Calculated properties

Q: What does r²SCAN+rVV10 give for amorphous (ZrO2)0.467(TiO2)0.422(Al2O3)0.111 (remark: a learned potential made the glass)?
A: The mass density ρ_m is 4.534 g/cm³, the Young's modulus E is 132 GPa, the mean cation coordination number is 5.83, the bond length (mean) is 2.014 Å and the formation energy E_f is -3.44 eV atom⁻¹.

Q: What does r²SCAN+rVV10 give for amorphous (HfO2)0.872(La2O3)0.064(SiO2)0.064 (remark: a learned potential made the glass)?
A: The mass density ρ_m is 8.565 g/cm³, the Young's modulus E is 130 GPa, the mean cation coordination number is 6.29, the bond length (mean) is 2.139 Å and the formation energy E_f is -3.70 eV atom⁻¹.

Q: What does r²SCAN+rVV10 give for amorphous Al0.7Si0.3O0.967N0.455 (remark: a learned potential made the glass)?
A: The mass density ρ_m is 3.077 g/cm³, the Young's modulus E is 175 GPa, the mean cation coordination number is 4.27, the bond length (mean) is 1.795 Å and the formation energy E_f is -2.47 eV atom⁻¹.

Q: What does r²SCAN give for amorphous Co55Fe35B10 (remark: a learned potential made the glass)?
A: The mass density ρ_m is 8.153 g/cm³, the average coordination number is 12.5, the bond length (mean) is 2.489 Å and the formation energy E_f is 0.0411 eV atom⁻¹.

Task: estimate the r²SCAN+rVV10 result for amorphous Si0.71Ca0.29O0.785N0.617 (remark: a learned potential made the glass).
Answer: mass density ρ_m 2.791 g/cm³, Young's modulus E 113 GPa, mean cation coordination number 4.57, bond length (mean) 1.976 Å and formation energy E_f -2.23 eV atom⁻¹

Task: estimate the r²SCAN+rVV10 result for amorphous Ge15Te15S70 (at.%) (remark: a learned potential made the glass).
Answer: mass density ρ_m 3.075 g/cm³, Young's modulus E 13.8 GPa, average coordination number 2.32, bond length (mean) 2.263 Å and formation energy E_f -0.0633 eV atom⁻¹

Q: What does r²SCAN+rVV10 give for amorphous Ge24As12Te64 (at.%) (remark: a learned potential made the glass)?
A: The mass density ρ_m is 5.364 g/cm³, the Young's modulus E is 20.3 GPa, the average coordination number is 2.67, the bond length (mean) is 2.657 Å and the formation energy E_f is 0.0716 eV atom⁻¹.

Task: estimate the r²SCAN+rVV10 result for amorphous (In2O3)0.664(SnO2)0.23(Ga2O3)0.106 (remark: a learned potential made the glass).
Answer: mass density ρ_m 6.679 g/cm³, Young's modulus E 110 GPa, mean cation coordination number 5.59, bond length (mean) 2.128 Å and formation energy E_f -1.80 eV atom⁻¹